Calculations on monoclinic ordered ZnS₀.₅Se₀.₅ [Cm] with LDA yield an electron band mass of 0.13 m_e. With PBEsol, we obtain for SrZrCu4Si4 [P4mm] an electronic DOS in a window of about ±0.2 eV centered on the Fermi energy of 0.294 states/eV per atom. Calculations on orthorhombic Ru₅Rh [Pmm2] (biaxially strained by +2% in the (001) plane, cell otherwise fixed) with PET-OMat-S (machine-learned potential) yield a strain energy per atom of 23.52 meV/atom and an average of the two in-plane principal stresses (tension taken as positive) of 12.96 GPa. Calculations on tetragonal AlGa₂Sb₃ [I4̄m2] with r2SCAN yield an electron band mass of 0.06 m_e.